First-principles data

Within r²SCAN+rVV10, Cl6CsPd2Rb [Fm-3m] is found to have a magnetic moment of 0.00 μ_B/atom.
CsYZn3Te5 [R3m] was studied in r2SCAN, where its magnetic moment equals 0.00 μ_B/atom.
NbOsSb [F-43m] was studied in PBE, where its magnetic moment equals 0.00 μ_B/atom.
Within PBE+U, MnNbO4 [I4_1md] is found to have a magnetic moment of 0.67 μ_B/atom.
Within r2SCAN, CdCsKO2 [P2_1/c] is found to have a magnetic moment of 0.00 μ_B/atom.
Mn6RhGa [P4/mmm] was studied in r2SCAN, where its magnetic moment equals 0.04 μ_B/atom.
Within r²SCAN+rVV10, PtAs2 [Pa-3] is found to have a magnetic moment of 0.00 μ_B/atom.
AlSiZr4 [P4/mcc] was studied in r2SCAN, where its magnetic moment equals 0.00 μ_B/atom.
Within r²SCAN+U+rVV10, Tl3VI6 [R3] (remark: the magnetic order is undecided) is found to have a magnetic moment of 0.20 μ_B/atom.
F3V [R-3c] was studied in r²SCAN+U+rVV10, where its magnetic moment equals 0.50 μ_B/atom.
Within r2SCAN, HfMn2 [R-3m] is found to have a magnetic moment of 0.71 μ_B/atom.
Within r2SCAN, CuKSe3Ti [Cmc2_1] is found to have a magnetic moment of 0.00 μ_B/atom.
Within r²SCAN+U, Ba4CrO5 [P4/nmm] is found to have a magnetic moment of 0.00 μ_B/atom.
BiFS [R-3m] was studied in r²SCAN+D4, where its magnetic moment equals 0.00 μ_B/atom.
Ac3Fe4LaO12 [Pm] was studied in PBE+U, where its magnetic moment equals 0.00 μ_B/atom.
Within r2SCAN, BLiSi2 [C222_1] is found to have a magnetic moment of 0.00 μ_B/atom.
Within r2SCAN, TlFe2Te2 [Cmmm] is found to have a magnetic moment of 0.00 μ_B/atom.
ClCoS [P6_3mc] was studied in r²SCAN+rVV10, where its magnetic moment equals 0.00 μ_B/atom.
Within r²SCAN+rVV10, Be3Cl5H [C2/m] is found to have a magnetic moment of 0.00 μ_B/atom.
Within r2SCAN, Gd2IrRh3 [R-3m] is found to have a magnetic moment of 2.34 μ_B/atom.
Within r²SCAN+rVV10, HLuO [P4/nmm] is found to have a magnetic moment of 0.00 μ_B/atom.
B3Na2O [Cmmm] was studied in r²SCAN+rVV10, where its magnetic moment equals 0.00 μ_B/atom.
CaLiPb [P-6m2] was studied in PBE, where its magnetic moment equals 0.00 μ_B/atom.
Within r²SCAN+rVV10, α-CrHgO4 is found to have a magnetic moment of 0.00 μ_B/atom.